a shorted capacitor of polar (Pca21) Hf0.5Zr0.5O2 (111) between Ir(111) electrodes (6 cation planes thick, ordered alloy, fcc Ir strained to fit the film, abrupt single-domain model, polarization counted from cubic fluorite, with 1/2 F added for each outermost cation at its top interface, polarized toward the top interface) was studied in LDA on r2SCAN+rVV10 geometries (remark: not checked against measurements; includes any change in the interface's reconstruction), where its energy change from the stoichiometric interface (relative to F2 at 0 K, uncorrected) equals -3.40 eV per F added.
an MFM capacitor at V = 0 (film: Pca21 HfO2 (001), both electrodes: TiN (111) with Ti termination) (8 cation planes thick, rock-salt TiN strained to fit the film, abrupt single-domain model, polarization counted from cubic fluorite, with 1/2 F added for each outermost cation at its top interface, polarized toward the top interface) was studied in LDA on r2SCAN+rVV10 geometries (remark: not checked against measurements; includes any change in the interface's reconstruction), where its energy change from the stoichiometric interface (relative to F2 at 0 K, uncorrected) equals -5.15 eV per F added.
an MFM capacitor at V = 0 (film: Pca21 Hf0.5Zr0.5O2 (001), both electrodes: TaN (111) with Ta termination) (8 cation planes thick, ordered alloy, rock-salt TaN strained to fit the film, abrupt single-domain model, polarization counted from cubic fluorite, with 1/2 F added for each outermost cation at its top interface, polarized toward the top interface) was studied in LDA on r2SCAN+rVV10 geometries (remark: not checked against measurements; an electrode reconstructed; an electrode reconstructed in the reference capacitor; includes any change in the interface's reconstruction), where its energy change from the stoichiometric interface (relative to F2 at 0 K, uncorrected) equals -4.39 eV per F added.